α-cristobalite SiO2(101) with 4.9 single silanols per nm², band of the Si-O stretch of OH bonded to Si (mixed with the bend of OH bonded to Si; motion of the slab's own bonds; the lower in wavenumber of 2 such; 2 modes per cell) at the reacting site before the step O-MoOCl3* + NH3 → O-MoOCl2(NH2)* + HCl (earlier: MoOCl4 binds at O-H and loses Cl as HCl), 1.6 nm² cell
functional: r2SCAN+rVV10
mean length of the stretching bonds: 1.632 Å
Cartesian force constant between the bond's two atoms (along the bond): 25.7 eV/Å²